Simulation summary

Ba2In2Se5 [C2/c] by r2SCAN+rVV10 → formation energy from the elements -1.5 eV/atom
Al2CrTe4 [P-3m1] by r2SCAN+U+rVV10 → ρ_calc 4.85 g/cc, signed distance to the hull of all other phases (positive above) 31 meV atom⁻¹, D(E_F) 0.25 per eV per atom
LuAlO3 [R3c] by r2SCAN meta-GGA → ρ_calc 8.30 g/cc, signed distance to the hull of all other phases (positive above) 60 meV atom⁻¹, cohesive energy per atom 6.85 eV/atom; vs experiment: LuAlO3 (perovskite, Pnma): density 8.3 g/cm³ (single crystal, Ce-activated)
NaTaPd6 [Pmmn] by r2SCAN meta-GGA → bulk elastic modulus 139 GPa